formula	space group	case	functional	remark	result
dissociative ionization channel e⁻ + Ir(SiH3)(CO) → Ir(SiH3)⁺ + CO + 2e⁻ (gas phase, rearranged cation)	-	-	CCSD(T)//ωB97X-D3(BJ)	not checked against measurements	thermochemical threshold Eth(0 K) 9.60 eV
InGaZnO4 quenched into the amorphous state at 270 K ps⁻¹	-	Ga atom (neighbours O at 1.88, 1.95, 1.99 and 1.99 Å; H at 1.68 Å; nearest metal Ga at 2.80 Å; 1.68 Å from the defect) at an O vacancy holding one H (charge -1; as H on metal; the missing O was bonded to 1 In, 1 Ga and 2 Zn; nearest metals Ga at 1.9 Å, In at 2.2 Å, Zn at 2.2 Å, Zn at 2.7 Å and Zn at 3.6 Å)	LAK ΔSCF on r2SCAN geometries	not checked against measurements; a learned potential made the glass; it may ionize in a larger cell; metals trap two of the electrons, and in HSE06 such forms are almost never as stable as charge +1; without the cell's charged background, about 0.2 eV higher per unit of positive charge	Ga 2p core-level binding energy shift relative to the Ga average in the defect-free film -0.09 eV
gaseous NbF5(PH3)⁺	-	doublet, in loosely held pieces, cation of: pentafluoro(phosphine)niobium	ωB97X-D3(BJ)	DFT may falsely share the charge between the ion's pieces	ZPE correction 1.041 eV
gaseous Co(thd)2	-	thd: 2,2,6,6-tetramethyl-3,5-heptanedionato	PBE0-D3(BJ)	-	molecular dipole 0.00 D; highest occupied molecular orbital eigenvalue, ε_HOMO -6.40 eV; calculated HOMO-LUMO separation 5.27 eV; E_ZPVE 1484.4 kJ/mol; absolute entropy at 298 K (standard state) 826 J/(mol K); harmonic wavenumber of the strongest infrared band 1618 cm⁻¹
β-Ga2O3	-	La atom occupying a Ga lattice site, 1 × 10²⁰ charge-neutral defects per cm³ on octahedral gallium sites, mean over crystal directions	PBEsol (partly with r2SCAN force constants) + T-matrix and Boltzmann transport	the same calculation in r2SCAN missed its lab check	200 K lattice thermal conductivity 16.3 W m-1 K-1; 400 K lattice thermal conductivity 9.08 W m-1 K-1; 600 K lattice thermal conductivity 6.42 W m-1 K-1
Mo6 cluster adsorbed on clean TiC(100)	-	lowest-energy structure found, unreacted with the surface	r2SCAN+rVV10	this method missed its lab check; rests on an intact structure that is metastable against reacting with the surface	reaction energy for dissociation into adsorbed fragments of 3 and 3 atoms 3.15 eV
VSi2	P6222, no. 180	H_i migration	r2SCAN+rVV10 on rescaled r2SCAN geometries	not checked against measurements	classical migration barrier in the [001] direction (no zero-point correction) 0.42 eV; ZPE-corrected migration barrier in the [001] direction (ZPE from r2SCAN) 0.38 eV
amorphous In-Ga-Zn oxide (In:Ga:Zn = 1:2:1)	-	Zn atom (bonded to 4 O; 3.62 Å from the defect) at an O vacancy holding two H (charge +2; as one H on metal and a hydroxyl; the missing O was bonded to 1 In, 2 Ga and 1 Zn; nearest metals Ga at 1.7 Å, Ga at 2.2 Å, In at 2.4 Å, Zn at 2.5 Å and Zn at 3.6 Å)	LAK on r2SCAN geometries	such values missed their lab check; a learned potential made the glass	nuclear quadrupole coupling constant C_Q of ⁶⁷Zn -21.7 MHz